Simulation summary

HSE06 ΔSCF on r²SCAN geometries predicts that an O atom (neighbours Ga at 1.83 Å (which has 4 O), Zn at 1.91 Å (4 O), Zn at 1.95 Å (4 O); 3.77 Å from the defect) at an O vacancy holding one H (charge -1; as H on metal; the missing O was bonded to 4 Zn; nearest metals Zn at 1.8 Å, Zn at 1.8 Å, Zn at 2.0 Å, Zn at 2.2 Å and Ga at 3.1 Å) in amorphous gallium zinc oxide with an atomic Ga:Zn ratio of 1:2 (remark: not checked against measurements; a learned potential made the glass; it may ionize in a larger cell; metals trap two of the electrons, and in HSE06 such forms are almost never as stable as charge +1; without the cell's charged background, about 0.2 eV higher per unit of positive charge) has an O 1s BE shift vs. mean O BE of the defect-free film of -0.70 eV.
r²SCAN ΔSCF on r²SCAN+rVV10 geometries gives a C atom (in C3H9Si; bonded to 3 H and Si; one of 3 alike) of reacted SiMe3Cl (split into C3H9Si (on F) and Cl (on Al)) on F-covered AlN(0001) (3 F per 4 topmost Al) (coverage 1.00 per nm²) (remark: not checked against measurements; the slab has an unscreened polarization field; other products may be lower) a ΔEB(C 1s) relative to C bound to one Si and 3 H in gaseous (CH3)3SiCl of -0.82 eV, an initial state contribution to the C 1s XPS shift relative to C bonded to 3 H and Si in SiMe3Cl vapour of 0.00 eV and a final-state component of the C 1s XPS shift relative to C with 3 H and Si neighbors in gaseous chlorotrimethylsilane of -0.82 eV.
ωB97X-D3(BJ) predicts that gaseous TeCl(NiPr2)⁺ (doublet, cation of: chloro(diisopropylamido)tellurium) (remark: the ion is at best metastable) has a Hirshfeld partial charge on tellurium of 0.58 e, a Hirshfeld partial charge on chlorine of -0.01 e, a Hirshfeld charge of the NiPr₂ ligand of 0.43 e, a Hirshfeld spin on Te of 0.43, a Hirshfeld spin on Cl of 0.05 and a NiPr2 ligand Hirshfeld spin population of 0.53.
HSE06 on r²SCAN geometries predicts that an extra calcium atom in phosphosilicate glass with a 1:8 P-to-Si ratio (charge 0, mean over cells) (remark: not checked against measurements; the glass is a bond-switching model; a saddle is unconfirmed; a lower path may be missing) has a migration barrier over 10 Å from the lowest-energy site of 2.67 eV.
r²SCAN+rVV10 predicts that a freestanding HfO2 membrane with (010) faces and 2 cation layers, derived from the polar oIII polymorph (Pca2_1) (polar axis c, with 2 × (O replaced by 2 F) on each face per 26 Å² cell) (remark: not checked against measurements; the bare film is only metastable; it may have no barrier to the lower form; only metastable) has a reaction energy relative to the bare film per O replaced by 2 F, consuming HF and releasing H2O (negative if favorable) of -2.506 eV and a shift in bulk-based ionization potential from the bare-slab value (averaged over both surfaces) of 2.52 eV.
PBEsol on HSE06 geometries gives Al on Ge's site next to P on Ge's site in alpha-quartz GeO2 (P3121) (charge +1, spin 1/2, about C1 symmetry, nucleus: P with 4 O at 1.52 to 1.55 Å, part of the defect, 4.12 Å from the atom with the most spin) (remark: HSE06, which gave the structure, may spread the hole too far) a Voronoi atomic spin population ρ of 0.000 electrons.
rev-vdW-DF2 gives the band of the bend of OH bonded to Si (mixed with the Si-O stretch of OH bonded to Si; motion of the slab's own bonds; one mode per cell) at the reacting site after the step O-H* + SiH2I2 → O-SiH2I* + HI on amorphous SiO2 with 4.1 OH per nm² (1.5 nm² cell) (remark: such values missed their lab check in r2SCAN+rVV10; one small patch, and a learned potential made the glass; the product may have lower forms) a harm. freq. of 940 cm^-1.
RPBE//rev-vdW-DF2 gives the reaction Mo(C6H6)2(g) + 6 NH3(g) → Mo(s) + C6H6(g) + 6 HCN(g) + 9 H2(g) (remark: this method missed its lab check, putting depositions too far uphill) a reaction energy from total electronic energies of 10.38 eV, a reaction Gibbs energy at 200 °C with all gaseous species at partial pressures of 1 bar of 2.32 eV, a reaction Gibbs energy at 300 °C with all gaseous species at partial pressures of 1 bar of 1.08 eV and a reaction Gibbs energy at 400 °C with all gaseous species at partial pressures of 1 bar of -0.19 eV.
HSE06 on r²SCAN geometries predicts that a Ga atom (bonded to 4 O at 1.83 to 1.89 Å) (the lower in coupling of 2 such) in In-Ga-Zn oxide (amorphous, 2:3:1 metal atomic ratio) (defect-free, quenched sample 7) (remark: such values missed their lab check; a learned potential made the glass) has a ⁷¹Ga C_Q of 17.1 MHz.
RPBE//r²SCAN+rVV10 gives the etch step CF4(g) → CF3 (on 2 Zr) + F (on 1 Zr) (CF4 breaking its C-F bond) on clean ZrN(100) surface (1.36 nm² cell) (remark: not checked against measurements; its electronic state is in doubt) an intrinsic barrier from the adsorbed state of 0.62 eV, a transition state energy with respect to the separated reactants of 0.84 eV, an energy barrier for the back reaction of 3.71 eV and an overall barrier (largest rise from any state to a later one) of 0.84 eV.
HSE06 on r²SCAN geometries gives an O atom (bonded to 1 In and 2 Ga; 2.96 Å from the defect) at an O vacancy holding one H (charge -1; as H on metal; the missing O was bonded to 1 Ga and 2 Zn; nearest metals Zn at 1.4 Å, Ga at 1.8 Å, Zn at 2.0 Å, Zn at 3.4 Å and In at 3.6 Å) in In-Ga-Zn oxide (amorphous, 1:1:4 metal atomic ratio) (remark: such values missed their lab check; a learned potential made the glass; it may ionize in a larger cell; metals trap two of the electrons, and in HSE06 such forms are almost never as stable as charge +1) a ¹⁷O C_Q of 5.31 MHz.
BEEF-vdW on rev-vdW-DF2 geometries predicts that an ordered monolayer of the carboxylic acid C13H10O2 (R-COOH → RCOO* + H*, R = biphenyl-4-yl, H* on a surface anion) on clean rutile TiO2(110) (remark: not checked against measurements; sensitive to the slab's thickness; a small difference, which magnifies errors) has a reaction energy ΔEr per molecule inserted into the monolayer (from 2.61 to 3.49 molecules/nm², negative if downhill) of -1.6 eV.